Calculated properties

When the (11-20) CdTlSbCl6 surface (P312, trigonal) (10.2 Å slab) is calculated with SCAN, the E_vac − E_CBM is 3.66 eV. When As substituting for Ge in Cu5Ge (R32) (1 in 4) is calculated with PBEsol+D3(BJ), the near-Fermi-level density of states (DOS, window half-width ≈ 0.4 eV) is 0.286 states/eV per atom. When the (001) surface of BiGaO3 (Pcca) (5.0 Å film) is calculated with vdW-DF, the E_vac − E_CBM is 2.77 eV. We ran r²SCAN on the (110) Fe3Ta2La surface (P4/mmm, tetragonal) (10.7 Å slab) and found that its near-Fermi-level density of states (DOS, window half-width ≈ 0.2 eV) is 0.962 states/eV per atom, its spin polarization around the Fermi energy is -13.45 % and its highest spin magnetic moment among all atomic sites is 2.519 μ_B. We ran r²SCAN on a Ni(Ga) center (site 1 of 2) in Ga2Mg3Si3N8 (P-4, tetragonal) (1 out of 4) and found that its unit-cell parameter a is 4.505 angstrom, its unit-cell edge length c is 8.493 angstrom, its average distance from the impurity site to the 4 nearest atoms is 1.938 angstrom and its ΔV/V (per-atom volumes) is -0.129 %. When the (11-20) SnAuLa surface (P6_3mc, hexagonal) (9.5 Å slab) is calculated with HSE, the near-Fermi-level density of states (DOS, window half-width ≈ 0.2 eV) is 0.224 states/eV per atom. When Li2CN2 (I4/mmm, tetragonal) is calculated with LAK (remark: doubtful: it includes the strain energy of another functional's geometry), the formation enthalpy is -0.85 eV atom⁻¹. When As substituting for Si in LaGa2Si2 (P-3m1) (1 in 18) is calculated with HSE (remark: doubtful: it includes the strain energy of another functional's geometry), the ΔE_sub is -0.83 eV.